| compound | space group | system | functional | ⁶⁷Zn quadrupolar coupling constant CQ [MHz] | site spin magnetisation (Voronoi-cell integration) [electrons] |
|---|---|---|---|---|---|
| wurtzite ZnO | P63mc | Li on Zn's site next to N on O's site, charge -1, spin 1/2, about C3v symmetry, nucleus: Zn with 4 O at 1.97 to 2.00 Å, 2.99 Å from the atom with the most spin | DD-PBE0 on HSE06 geometries | 5.85 | 0.003 |